* bixbyite In2O3 in Ia-3, interstitial F, charge -1: hybrid DFT (HSE06) distance from F to In (the 3 nearest In) 2.22 Å, stretching force constant between F and In (the 3 nearest In) 3.1 eV/Å², distance from F to O (the 3 nearest O) 2.44 Å, stretching force constant between F and O (the 3 nearest O) 4.7 eV/Å², distance from F to In (the 4th nearest In) 2.46 Å, stretching force constant between F and In (the 4th nearest In) -0.4 eV/Å²